Computed values

| compound | symmetry | case | theory | remark | result |
|---|---|---|---|---|---|
| stannite CdCu2SiTe4 | - | - | M05 | - | calculated largest Eg near the Fermi energy 2.013 eV; calculated gap between the highest occupied and lowest unoccupied levels 2.013 eV |
| NpOS | #129 | - | HSE06 | - | largest atomic spin magnetic moment 2.708 μ_B |
| Pt4Fe(100) slab | #87 | film thickness 9.2 Å | HSE06 | - | magnetic moment 1.0 Bohr magnetons per atom |
| Pd3Se2 | #63 | - | HSE06 | - | density of states within about 0.4 eV of the Fermi energy 0.454 states/eV per atom |
| FeCr3(0001) slab | #166 | film thickness 4.0 Å | r2SCAN | doubtful | magnetic moment 1.3 Bohr magnetons per atom |
| Ga3La(001) slab | #12 | film thickness 13.9 Å | HSEsol | doubtful: it includes the strain energy of another functional's geometry | surface energy 1.1 J m⁻² |
| SrO2 | Immm | (110) surface, 9.1 Å film | HISS | - | calculated lowest direct bandgap 5.308 eV |
| Al4GaP4As | #44 | - | PBEsol | - | lowest zone-center optical phonon frequency (negative if imaginary) 76.48 cm-1 |
| GeSiCSn | #26 | - | PBEsol | - | density of states within about 0.4 eV of the Fermi energy 0.089 states/eV per atom |
| PtCaP(110) slab | #26 | film thickness 11.5 Å | HISS | - | calculated lowest direct bandgap 0.339 eV |
| FeLiO3 | #1 | Ru_Fe defect (site 2 of 2), substituted fraction x = 1/6 | vdW-DF-cx | not the ground state | net magnetic moment of the simulation cell (spin only) 14 μ_B; largest atomic spin magnetic moment 2.118 μ_B |
| Mo3TiZr2N6 | #149 | Ti_Mo^0 defect (site 1 of 3), supercell of 36 atoms | r2SCAN | - | mean outward displacement of first-shell atoms from the defect site -0.042 Å; displacement d_max of the most displaced host atom 0.070 Å |